First-principles data

| Formula | Symmetry | Theory | Volume [Å³ per atom] |
|---|---|---|---|
| CdBeSeTe | P3m1 | DFT-PBEsol | 25.0 |